First-principles data

| formula | case | method | remark | result |
|---|---|---|---|---|
| Pca2₁ Hf<sub>0.5</sub>Zr<sub>0.5</sub>O<sub>2</sub> with 6.25% La on cation sites, compensated by vacancies on 1.56% of O sites | biaxially strained (-3%) (111) film, one Hf<sub>15</sub>Zr<sub>15</sub>La<sub>2</sub>O<sub>63</sub> special quasi-random supercell, monodomain state, direction 1 the long axis and direction 3 the polar axis, with P measured from fluorite | r²SCAN+rVV10 | not checked against measurements | e33 -2.25 C/m²; e31 -0.90 C/m²; e32 -2.11 C/m²; e15 -0.02 C/m²; e24 0.79 C/m² |
| gas-phase ion-pair formation e⁻ + Ru(Me-amd)(CO)2 → Ru(CO)2⁺ + Me-amd⁻ + e⁻ | Me-amd: N,N'-dimethylacetamidinato | B2GP-PLYP-D3(BJ)//ωB97X-D3(BJ) | not checked against measurements | minimum energy thermochemically required for the reaction at 0 K 10.07 eV |